According to PBEsol, Zn_3 on clean Ta-terminated θ-TaN(0001) (most stable flat-lying geometry) has a shortest Zn-Zn distance within the cluster of 2.84 Å, a shortest distance to a surface Ta atom of 2.53 Å, a net Bader charge on the cluster of -0.56 e, a net Hirshfeld spin moment on the cluster of 0.0 μB and an adhesion energy against the free cluster frozen in this shape (positive if bound) of 5.88 eV.
At the r2SCAN+rVV10 level, cluster of 5 Zn atoms on Cu(100) (most stable three-dimensional or standing geometry) shows a shortest Zn-Zn distance within the cluster of 2.51 Å, a shortest distance to a surface Cu atom of 2.42 Å, a net Bader charge on the cluster of 0.47 e, a net Hirshfeld spin moment on the cluster of 0.0 μB and an adhesion energy against the free cluster frozen in this shape (positive if bound) of 7.50 eV.
At the PBEsol level, a 4-atom Zn cluster on bare tetragonal W2N(001), of the β-Mo2N type (lowest heaped or upright form) (remark: the surface is metastable, as it has a lower form) shows a shortest Zn-Zn distance within the cluster of 2.50 Å, a shortest distance to a surface N atom of 2.14 Å, a net Bader charge on the cluster of -0.15 e, a net Hirshfeld spin moment on the cluster of 0.0 μB and an adhesion energy against the free cluster frozen in this shape (positive if bound) of 5.66 eV.